DFT results

With r2SCAN, we obtain for fcc Rh(111) / ≈10 Å melt-quenched a-TiN / fcc Rh(111) (the lowest in energy of 3 small samples, listed from the bottom up, close-packed rows parallel, the two leads twinned) (remark: a learned potential made the glass; the film is partly ordered) a net Bader charge per unit area of the lower Rh of -6.0 e/nm², a net Bader charge of the TiN normalised by interface area of 10.0 e/nm² and a net sheet charge density of the upper Rh (Bader partitioning) of -4.0 e/nm².